Crystal, Symmetry, Functional, Remark, ΔE_mix vs. P4/mmm Cs2ZnF5 and P4/mmm Cs2ZnCl5 [meV atom⁻¹]
Cs2ZnCl3F2, Amm2, HSE03, doubtful: the cell and its end members may not have kept one structure, -19.34